compound; system; functional; remark; result
polar orthorhombic (Pca21) ZrO2 with Ce on 6.25% of the cation sites; (001) film at +3% biaxial strain, one quasi-random Zr30Ce2O64 cell, single domain, axis 1 the long one and 3 along the polarization as counted from fluorite; DFT (r2SCAN); not checked against measurements; "piezoelectric constant e33 -2.66 C/m²; piezoelectric constant e31 -4.51 C/m²; piezoelectric constant e32 -2.67 C/m²; piezoelectric constant e15 -0.79 C/m²; piezoelectric constant e24 0.31 C/m²"
wurtzite AlN with 50% Lu on the cation sublattice; stress-free, one quasi-random Al24Lu24N48 cell, single domain; r2SCAN+rVV10; not checked against measurements; "piezoelectric constant e33 2.72 C/m²; piezoelectric constant e31 -0.74 C/m²; piezoelectric constant e15 -0.16 C/m²; piezoelectric constant e31,f of a clamped film -2.80 C/m²"